Simulation summary

Q: What does DFT-PBEsol give for Fe6TiGe4Si2 [No. 191] (+1.5% [1-100] uniaxial strain) (remark: doubtful)?
A: The N(E) within ~0.4 eV of EF is 0.952 states/eV per atom, the largest atomic spin magnetic moment is 1.421 μ_B, the strain energy is 2.390 meV per atom and the σ_uniaxial (tensile > 0) is 3.849 GPa.

Q: What does vdW-DF-cx give for RhCaAs [No. 198]?
A: The N(E) within ~0.4 eV of EF is 0.349 states/eV per atom.

Q: What does OFR2 give for Zr2HfCr2S8 [No. 12]?
A: The N(E) within ~0.4 eV of EF is 0.350 states/eV per atom, the spin polarisation in the vicinity of the Fermi level is 10.22 % and the largest atomic spin magnetic moment is 2.809 μ_B.

Task: estimate the DFT-HSE06 result for NiIr3Si2 [No. 122].
Answer: N(E) within ~0.4 eV of EF 0.376 states/eV per atom